DFT results

## (100) face of bare copper, ordered monolayer of the phosphonic acid C12H11O3P (R-PO(OH)2 → RPO3H* + ½ H2, R = biphenyl-4-yl), surface density 5.26 molecules per nm², 2 in each cell
rev-vdW-DF2 results
remark: this kind of calculation missed its lab check; a proton has passed between the heads, so the equation gives their average form
height of the monolayer's topmost atom above that of the uncoated surface, excluding hydrogen atoms: 11.5 Å

## α-Al2O3(0001) (hydroxylated, 15.3 μ-OH/nm²), ordered monolayer of the aminosilane C10H17NSi (O-H* + R-SiMe2(NMe2) → O-SiMe2R* + HNMe2, R = phenyl), surface density 2.56 molecules per nm², 2 in each cell
rev-vdW-DF2 results
remark: this kind of calculation missed its lab check
height of the monolayer's topmost atom above that of the uncoated surface, excluding hydrogen atoms: 5.3 Å

## clean (101) facet of anatase-phase TiO2, ordered monolayer of the phosphonic acid C12H27O3P (R-PO(OH)2 → RPO3H* + H*, R = dodecyl, H* on a surface anion), surface density 5.17 molecules per nm², 2 in each cell
rev-vdW-DF2 results
remark: this kind of calculation missed its lab check; protons moved, so the layer isn't quite the equation's product
height of the monolayer's topmost atom above that of the uncoated surface, excluding hydrogen atoms: 16.8 Å

## (0001) face of bare cobalt, ordered monolayer of the carboxylic acid C5H10O2 (R-COOH → RCOO* + ½ H2, R = butyl), surface density 3.81 molecules per nm², 1 in each cell
rev-vdW-DF2 results
remark: this kind of calculation missed its lab check
height of the monolayer's topmost atom above that of the uncoated surface, excluding hydrogen atoms: 6.0 Å